Simulation summary

rutile GeO2 (P42/mnm), N on O's site next to interstitial H, in its lowest form at each charge by HSE06 hybrid DFT (remark: not checked against measurements) -> (1+/0) CTL above the VBM 0.39 eV, dε(+1/0)/dP, referenced to the VBM -11 meV/GPa, pressure coefficient of the depth of the (+1/0) charge transition level below the conduction band edge 64 meV/GPa